Q: What does MACE-MPA-0+D3(BJ) (machine-learned potential) give for scandium lead bismuth oxide (ScPb2BiO6) in Imm2, no. 44 (remark: without LO-TO splitting)?
A: The highest phonon wavenumber at q = 0 (without LO–TO splitting) is 715 cm^-1.

Q: What does PET-OMAD-S (machine-learned potential) give for lead zirconium titanium oxide (Pb3ZrTi2O9) in Cmm2, no. 35 (at p = 7.5 GPa) (remark: without LO-TO splitting)?
A: The highest phonon wavenumber at q = 0 (without LO–TO splitting) is 788 cm^-1.

Q: What does SevenNet-l3i5 (machine-learned potential) give for scandium copper indium oxide (ScCu2InO4) in C2/m, no. 12 (remark: without LO-TO splitting)?
A: The highest phonon wavenumber at q = 0 (without LO–TO splitting) is 652 cm^-1.

Task: estimate the PBEsol result for LaYO3 in P3m1 (-0.75% uniaxial strain along [0001]) (remark: without LO-TO splitting).
Answer: highest phonon wavenumber at q = 0 (without LO–TO splitting) 496 cm^-1

Q: What does SevenNet-0 (machine-learned potential) give for YScInN3 in Imm2 (remark: without LO-TO splitting)?
A: The highest phonon wavenumber at q = 0 (without LO–TO splitting) is 515 cm^-1.

Q: What does SevenNet-0 (machine-learned potential) give for CoAg2 intermetallic in Fm-3m, no. 225 (remark: without LO-TO splitting)?
A: The highest phonon wavenumber at q = 0 (without LO–TO splitting) is 184 cm^-1.

Q: What does MACE-MPA-0 (machine-learned potential) give for Ac2ZnSn in Fm-3m (+0.5% biaxial strain in the (001) plane) (remark: without LO-TO splitting)?
A: The highest phonon wavenumber at q = 0 (without LO–TO splitting) is 101 cm^-1.

Task: estimate the PBEsol result for ScAgO3 in Pm-3m (remark: without LO-TO splitting).
Answer: highest phonon wavenumber at q = 0 (without LO–TO splitting) 805 cm^-1

Q: What does MACE-MPA-0 (machine-learned potential) give for magnesium copper oxide (Mg3Cu4O7) in R3m, no. 160 (remark: without LO-TO splitting)?
A: The highest phonon wavenumber at q = 0 (without LO–TO splitting) is 553 cm^-1.

Task: estimate the PBEsol result for HfSi3O8 in Fmm2, no. 42 (remark: without LO-TO splitting).
Answer: highest phonon wavenumber at q = 0 (without LO–TO splitting) 1179 cm^-1

Q: What does MACE-MPA-0 (machine-learned potential) give for Mg3SbBi in P3m1, no. 156 (+0.8% (0001) biaxial strain) (remark: without LO-TO splitting)?
A: The highest phonon wavenumber at q = 0 (without LO–TO splitting) is 215 cm^-1.

Task: estimate the PET-OMat-S (machine-learned potential) result for AuPdCo2Ge4 in Pm (remark: without LO-TO splitting).
Answer: highest phonon wavenumber at q = 0 (without LO–TO splitting) 263 cm^-1